First-principles data

Q: What does GGA-PBEsol give for LiInO2 [I41/amd] (at 20 GPa)?
A: The calculated direct gap Eg,dir is 3.162 eV.

Task: estimate the GGA-PBEsol result for Pt7NiGe3Si5 [Pm] (+1.2% biaxial strain in the (001) plane).
Answer: average volume per atom 15.2 Å³/atom